Calculated properties

- wurtzite zinc oxide (P63mc, no. 186), O-site P, total magnetization (μB): 0 for q = +1, 1 for q = 0: DFT (r2SCAN) (remark: one charge is never the lowest (negative U); the spin is unsure; this method missed its lab check) transition level above valence band (+1/0) 0.13 eV, transition level below conduction band (+1/0) 1.13 eV
- beta-gallium oxide (C2/m, no. 12), Ga-site Be adjacent to O-site S, charge +1, at a 4-fold site of Ga and a 3-fold site of O, C1 symmetry, local vibrational mode: the only one: HSE06 at r²SCAN's lattice (remark: its lab check passed, but had no case like this; may lie within the host's longitudinal optical band) harmonic wavenumber 848 cm-1
- (001)-oriented monoclinic HfO2 after surface hydroxylation (7.6 × 10¹⁴ OH/cm² in bridging sites), Hf atom (bonded to 4 Cl, and to 3 O of the surface) of intact adsorbed HfCl4, adsorbate coverage of 0.95 per nm²: HSE06 ΔSCF on r²SCAN+rVV10 geometries (remark: not checked against measurements; partly dissociated, with a bond stretched by over 18%; less sure for a transition metal in a compound) core-level Hf 4f7/2 binding-energy shift (relative to Hf bonded to 4 Cl in gaseous HfCl4) -2.28 eV
- rutile tin dioxide (P42/mnm, no. 136), Sn-site Al adjacent to Sn-site Ga, charge -1, spin 1/2, about Cs symmetry, nucleus: Sn with 6 O at 2.05 to 2.09 Å, 4.79 Å from the atom with the most spin, mean of 2 alike: r²SCAN on HSE06 geometries net spin on the atom (in its Voronoi cell) 0.000 electrons
- platinum silicide (PtSi) (Pnma, no. 62), freestanding 1.45-nm-thick (010)-oriented thin film, 8-layer slab at 300 K, current in the [001] direction: PBEsol + non-self-consistent spin-orbit coupling on rescaled r²SCAN geometries (remark: not checked against measurements) ballistic conductance per width (Fermi level shifted by -0.2 eV) 5.10 G₀/nm, ballistic conductance per width (Fermi level shifted by -0.1 eV) 5.43 G₀/nm, ballistic conductance per width (Fermi level shifted by +0.1 eV) 5.61 G₀/nm, ballistic conductance per width (Fermi level shifted by +0.2 eV) 5.67 G₀/nm
- rutile GeO2 (P42/mnm), Ir on Ge's site, net spin 1 μB at charge 0 and 0 μB at charge -1: HISS (remark: such values missed their lab check) relaxation energy (charge 0, from the geometry of charge -1) 0.81 eV, Huang Rhys factor (charge 0, from the geometry of charge -1) 9.9, effective phonon energy (charge 0, along the 0/-1 configuration coordinate) 78 meV, relaxation energy (charge -1, from the geometry of charge 0) 0.82 eV, Huang Rhys factor (charge -1, from the geometry of charge 0) 9.9, effective phonon energy (charge -1, along the 0/-1 configuration coordinate) 78 meV
- adsorbed Na monomer on Si(100)-(2×1) with one H at each end of every surface dimer: rev-vdW-DF2 (remark: the same calculation in r2SCAN+rVV10 missed its lab check on metal adatoms) adsorption energy from the free atom (negative if bound) -0.891 eV
- first transition state in the aqueous cleavage of the Si-Si bond of SiF-Si at a corner of a ten-atom cage cut from silicon and capped with H, as on a (111) face (a cluster model of silicon) by HF with H3O⁺, 3 further explicit waters, etchant at 1 mol/L, its parts already together, associative path; at this point: Si-F forms and H transfer: B3LYP-D4/C-PCM Si-Si distance (bond to the leaving group) 2.434 Å, magnitude of the imaginary frequency 100 cm-1, Si-F distance (forming bond) 2.002 Å, angle between the forming bond and the bond to the leaving group 171 degrees